Calculated properties

HSE06 gives a nitrogen–nitrogen defect pair (N_O–N_O) in monoclinic HfO2 (charge +3, spin 1/2, on the O site with 3 Hf at a mean 2.08 Å and the O site with 3 Hf at a mean 2.08 Å, about C1 symmetry, nucleus: Hf with 6 O at 2.03 to 2.23 Å and 1 N at 2.46 Å, 2.46 Å from the atom with the most spin) (remark: the isotropic part lacks core polarization) a ¹⁷⁷Hf HFC principal value A_ii (lowest in magnitude) of 17.3 MHz, an intermediate-magnitude principal value of the ¹⁷⁷Hf hyperfine tensor of 17.6 MHz and a principal component of A(¹⁷⁷Hf) with the largest absolute value of 26.6 MHz.

HSE06 predicts that La on Zr's site in HfZrO4 (Pc) (polar orthorhombic phase, Hf and Zr in alternate (001) planes, charge +1, spin 1, about C1 symmetry, nucleus: Hf with 7 O at 2.02 to 2.27 Å, 7.73 Å from the atom with the most spin) (remark: a lower, rearranged state exists; the defect's images may have set the spin's place; the isotropic part lacks core polarization) has a ¹⁷⁷Hf HFC principal value A_ii (lowest in magnitude) of 5.32 MHz, an intermediate-magnitude principal value of the ¹⁷⁷Hf hyperfine tensor of 5.48 MHz and a principal component of A(¹⁷⁷Hf) with the largest absolute value of 12.9 MHz.

HSE06 predicts that a missing oxygen atom (v_O) in HfSiO4 (I4_1/amd) (charge +1, spin 1/2, about Cs symmetry, nucleus: Hf with 8 O at 2.09 to 2.27 Å, 3.65 Å from the atom with the most spin) (remark: this charge is never the stable one; the isotropic part lacks core polarization) has a ¹⁷⁷Hf HFC principal value A_ii (lowest in magnitude) of 21.4 MHz, an intermediate-magnitude principal value of the ¹⁷⁷Hf hyperfine tensor of 21.5 MHz and a principal component of A(¹⁷⁷Hf) with the largest absolute value of 27.3 MHz.